Crystal & Symmetry & Theory & on-site magnetic moment m_Ta [Bohr magnetons] & on-site magnetic moment m_Cr [Bohr magnetons] & on-site magnetic moment m_C [Bohr magnetons] \\
\hline
Ta$_3$CrAl$_2$C & Fd-3m & r²SCAN & -0.09 & 2.31 & -0.04 \\